Computed values

PBEsol+U gives orthorhombic Pb2SnTiO6 [Imm2, orthorhombic] a directionally averaged hole effective mass (harmonic mean) of 0.611 m_e.
r²SCAN predicts that orthorhombic BaSnZr2O6 [Pmm2, orthorhombic] (remark: doubtful) has a directionally averaged hole effective mass (harmonic mean) of 2.086 m_e.
mBJ gives Pb2ZrTiO6 [Amm2] a directionally averaged hole effective mass (harmonic mean) of 0.666 m_e.
LAK predicts that trigonal InGaAlSb3 [P3m1, trigonal] has a directionally averaged hole effective mass (harmonic mean) of 0.110 m_e.
PBE+D3(BJ) predicts that WMo3S8 [Imm2] has a directionally averaged hole effective mass (harmonic mean) of 0.697 m_e.
GGA-PBEsol gives hexagonal KSrCO3F [P-6m2, hexagonal] (remark: doubtful) a directionally averaged hole effective mass (harmonic mean) of 1.797 m_e.
revPBE gives monoclinic In2Ga4P5As [Cm, monoclinic] (-2.4% [100] uniaxial strain) a directionally averaged hole effective mass (harmonic mean) of 0.234 m_e.
DFT-LDA gives ZrGeO4 [P-4m2] (remark: doubtful) a directionally averaged hole effective mass (harmonic mean) of 1.530 m_e.
DFT-LDA gives rutile SnO2 [P42/mnm] a directionally averaged hole effective mass (harmonic mean) of 1.361 m_e.
r²SCAN gives rhombohedral CdZn4S5 [R3m, rhombohedral] a directionally averaged hole effective mass (harmonic mean) of 0.586 m_e.
DFT-LDA gives monoclinic SnPbSSe [Pm, monoclinic] (remark: doubtful: the k-points may have missed a band edge, or a crossing of bands) a directionally averaged hole effective mass (harmonic mean) of 0.277 m_e.
r²SCAN gives GaInO3 [R32] (+1.5% uniaxial strain along [0001]) (remark: doubtful) a directionally averaged hole effective mass (harmonic mean) of 2.437 m_e.
LAK gives KYHf2O6 [Amm2] a directionally averaged hole effective mass (harmonic mean) of 1.614 m_e.
DFT-LDA predicts that monoclinic TiSnSi2O8 [C2, monoclinic] (same cell size and shape as SnSi2GeO8) has a directionally averaged hole effective mass (harmonic mean) of 2.662 m_e.
GGA-PBE gives an isolated sheet of NbWReS6 (remark: doubtful) a directionally averaged hole effective mass (harmonic mean) of 3.552 m_e.
DFT-LDA gives orthorhombic rubidium trisulfide (Rb2S3) [Cmc21, orthorhombic] (+1% biaxial (100) strain at constant perpendicular cell length) (remark: doubtful: the differences between the cells may be largely numerical noise or rounding) a directionally averaged hole effective mass (harmonic mean) of 3.164 m_e.